Computed values

* previously adsorbate-free (10-10) face of GaN loaded with 3.0 HBr per square nanometer, 0.99 nm² supercell: r²SCAN+rVV10 mean Bader charge (added H bonded to 1 N) 0.40 e, mean H-N bond length (added H bonded to 1 N) 1.023 Å
* (0001) face of bare rhenium, ordered monolayer of the phosphonic acid C4H11O3P (R-PO(OH)2 → RPO3H* + ½ H2, R = butyl), grafting density 4.36 molecules/nm², 2 per simulation cell: r²SCAN+rVV10 on rev-vdW-DF2 geometries (remark: this kind of calculation missed its lab check; such changes were mostly too negative) change in work function on coating -2.65 eV